Mo2O5 (I-4) by HSE06 => computed gap of one spin 0.89 eV